Computed values

Ca6AgGa5 (space group Cmmm)
functional: r2SCAN
reflectance (λ = 450 nm): 55 %
reflectance (λ = 550 nm): 58 %
reflectance (λ = 633 nm): 65 %
reflectance (λ = 650 nm): 65 %